Computed values

* substrate-free ultrathin HfO2 film (polar orthorhombic Pmn21 parent phase, (011) orientation, 5 cation layers), indexed on a 3.4 × 5.1 × 3.8 Å cell, with 4 H2O taken up on each face per 43 Å² cell, faces named by its polarization as cut: r²SCAN+rVV10 (remark: not checked against measurements; the film left that phase as it relaxed, and what it became depends on the search; some molecules are loosely bound and turn easily; sensitive to the arrangement of H; the k-mesh can miss a band edge) ionisation energy (polarization's positive face) 6.30 eV, ionisation energy (polarization's negative face) 5.39 eV, electron affinity (polarization's positive face) 1.56 eV, electron affinity (polarization's negative face) 0.65 eV, calculated band gap (counting any surface states) 4.7 eV
* unsupported 6-cation-layer Hf0.5Zr0.5O2 (100) slab cleaved from the monoclinic P21/c phase, alternating planes of hafnium and zirconium, oxygen atoms added as peroxide, 1 on each face per 27 Å² cell: HSE06 on r²SCAN+rVV10 geometries (remark: not checked against measurements; the k-mesh can miss a band edge) ionisation energy (face with the higher vacuum level) 8.56 eV, ionisation energy (face with the lower vacuum level) 7.57 eV, electron affinity (face with the higher vacuum level) 4.28 eV, electron affinity (face with the lower vacuum level) 3.29 eV, calculated band gap (counting any surface states) 4.3 eV
* unsupported 6-cation-layer ZrO2 (100) slab cleaved from the monoclinic P21/c phase, after adsorption of 4 H2O per 28 Å² on each of the two surfaces: HSE06 on r²SCAN+rVV10 geometries (remark: this method missed its lab check; some molecules are loosely bound and turn easily; sensitive to the arrangement of H; the k-mesh can miss a band edge) ionisation energy (from the bulk band edge, face with the higher vacuum level) 8.58 eV, ionisation energy (from the bulk band edge, face with the lower vacuum level) 8.49 eV